Calculated properties

Be1 Hg4 Se5 [I-4, no. 82], temperature: 600, phases: crystal
functional: r2SCAN+rVV10
volume of the crystal at 600 K, by ab initio dynamics: 26.27 Å³ per atom

cubic CdSe [F-43m, no. 216], temperature: 600, phases: crystal
functional: r2SCAN+rVV10
volume of the crystal at 600 K, by ab initio dynamics: 28.62 Å³ per atom